Simulation summary

Task: estimate the HSE06 (partly with r2SCAN force constants) + T-matrix and Boltzmann transport result for the N_i defect in 4H-SiC [P63mc, #186] (4H polytype, neutral, 1 unpaired electron, 1e20 defects/cm³, averaged over directions) (remark: the same calculation in r2SCAN missed its lab check; leaves out scattering by the defect's spin or reorientation; from a small supercell, whose images affect the defect strongly).
Answer: lattice thermal conductivity reduction at 300 K 49 % and excess thermal resistivity at 300 K 2.0 m K/kW